| Compound | Space group | System | Method | Result |
|---|---|---|---|---|
| Ca15 O48 Os1 Sn16 | R3, #146 | - | B3LYP | heat of formation -2.28 eV/atom |
| MgZnSe2 | P-4m2 | (112) surface, slab: large | the study of adsorption in HSE06 (starting from r2SCAN's structures) | ΔE_ads(CO) at the HSE06 level -0.41 eV |